Within r2SCAN, Y3MgN (Pm-3m) is found to have an elastic shear modulus of 53.6 GPa, an E of 130 GPa, a Poisson ratio (ν) of 0.21, a ρ of 4.36 g/cm³, a bulk modulus of 75.6 GPa and a universal anisotropy of 0.08.
Within r2SCAN+rVV10 shifted to the HSE06 gap, BaSr2CaSb2O (I4mm) is found to have a long-wavelength refractive index of 2.75, an electronic dielectric constant of 7.54, a RI at 589 nm of 3.20, a double refraction at long wavelengths of 0.052, a birefringence at 589 nm of 0.016 and a direct absorption onset at α = 1 μm⁻¹ of 1.50 eV.
SrMgZnAl2 (Imm2) was studied in r2SCAN, where its position of the reflectivity dip equals 470 nm and its reflectance at the dip minimum equals 53 %.
Pd5InBi (P4/mmm) was studied in r2SCAN, where its bare conduction-electron plasma energy Ep equals 3.77 eV, its lowest bare plasma energy over all polarisations equals 3.36 eV, its lowest-energy plasmon equals 9.49 eV, its plasmonic figure of merit −ε′/ε″ at 633 nm equals 0.62, its percentage of solar radiation absorbed by an opaque slab equals 34 % and its visible transmittance T_vis at a film thickness of 10 nm equals 23 %.
K2LiLaBr6 (P21/c) was studied in r2SCAN+rVV10, where its V/N equals 32 A^3/atom.
ZnMnAs2O7 (P21/c) was studied in r2SCAN+U, where its highest spin moment in any atom-centred sphere equals 4.21 Bohr magnetons, its average spin splitting in the highest 1 eV of occupied states equals 0.005 eV and its mean spin-splitting energy over the first 1 eV of the unoccupied bands equals 0.004 eV.
BaSrTcO4 (I4mm) was studied in r2SCAN, where its m*_DOS (electrons) equals 1.3 mₑ, its NC (300 K) equals 3.7e+19 cm^-3, its E(next same-spin CB) − E(lowest CB) equals 0.07 eV, its hole effective mass mp* equals 1.8 mₑ, its hole DOS effective mass equals 3.9 mₑ and its effective valence band density of states (300 K) equals 1.9e+20 cm^-3.
Within r2SCAN, Mn3Sc3S8 (C2/m) is found to have a shortest Mn–S bond length of 2.37 Å and a shortest Sc–S bond length of 2.55 Å.